First-principles data

[r2SCAN] interstitial F in an amorphous SiO2 stack with Ru(0001) electrodes on both sides and 1.1 extra O per nm², 1.7 Å from the electrode's outer plane at interface 1, 10.5×10¹³ per cm² (remark: one site in one model; not checked against measurements): formation energy at the electrode's Fermi level (against F2 molecules) = -3.37 eV
[transition-state theory on r2SCAN+rVV10] TiN (100), bare, reaction [C4H7O]* + Ru(dmbd)(CO)3 → [C4H7O]Ru(dmbd)(CO)2* + CO (Ru(dmbd)(CO)3 = tricarbonyl(2,3-dimethylbutadiene)ruthenium) at a full inhibitor layer of butanal (bound by butanal → C4H7O* + ½ H2; 5.6 per nm²), less one molecule per cell,, 1.78 nm² cell, gas at 10 Pa (remark: not checked against measurements; from a constrained structure, not a true saddle; its electronic state is in doubt; the final products' energy is unknown; with estimated vibrations): log10 of the net rate per site in s⁻¹, ignoring competing reactions (150 °C) = -40.9, log10 of the net rate per site in s⁻¹, ignoring competing reactions (250 °C) = -33.8, log10 of the net rate per site in s⁻¹, ignoring competing reactions (350 °C) = -28.9
[ωB97M-V/SMD//B3LYP-D4 with no outer waters] TiF4(H2O)2⁻ (aq), octahedral, doublet: HOMO energy = -7.093 eV, LUMO energy (may be a diffuse state) = 0.691 eV, continuum solvation energy = -374.7 kJ/mol, dipole moment (about the center of mass) = 14.49 D
[r2SCAN on r2SCAN+rVV10 geometries] bare Ru(0001), Hf atom (bonded to 4 O, and to Ru of the surface) of intact adsorbed Hf(OMe)4, coverage 0.99 per nm²: Bader charge of Hf (ground state) = 2.31 e, Bader charge of Hf (with the core hole, counting its charge) = 2.15 e, adsorbate's gain of Bader electrons with the core hole (which overstates the charge transfer) = 0.98
[HSE06 at r2SCAN's lattice] monoclinic ZrO2 (P2_1/c, #14), interstitial H next to Hf incorporated on the Zr sublattice, charge +1, C1 symmetry, local vibrational mode: the highest of 2, mainly a stretch of O-H: harmonic wavenumber = 3573 cm-1
[HSE06 on r2SCAN geometries] non-crystalline InGaZnO4 formed by cooling at 270 kelvin per picosecond, Ga atom (bonded to 4 O; to 5 O without the defect; 2.07 Å from the defect) at an O vacancy (charge +2; the missing O was bonded to 2 Ga and 1 Zn; nearest metals Ga at 2.1 Å, Ga at 2.7 Å, Zn at 2.7 Å, Ga at 3.4 Å and Zn at 3.9 Å) (remark: such values missed their lab check; a learned potential made the glass): quadrupole coupling C_Q of ⁷¹Ga = 10.8 MHz
[r2SCAN] a-In–Ga–Zn–O with cation ratio In:Ga:Zn = 2:1:1, 18 Ga atoms, defect-free, quenched sample 1 (remark: such values missed their lab check; a learned potential made the glass): mean size of the quadrupole coupling C_Q of ⁷¹Ga (over all) = 16.5 MHz, mean size of the quadrupole coupling C_Q of ⁷¹Ga (over the 11 bonded to 4 O) = 16.8 MHz, mean size of the quadrupole coupling C_Q of ⁷¹Ga (over the 6 bonded to 5 O) = 17.4 MHz
[r2SCAN with HSE06 band edges] B-Ta2O5, Bi incorporated on the Ta sublattice: highest stable charge = 2 e, lowest stable charge = -2 e